DFT results

V2Ag5Au3 (Amm2) by r2SCAN -> mean Ag–neighbor distance (12 nearest neighbors) 2.897 Å
NiCuAg₂ (C2/m, No. 12) by PBEsol -> mean Ag–neighbor distance (12 nearest neighbors) 2.696 Å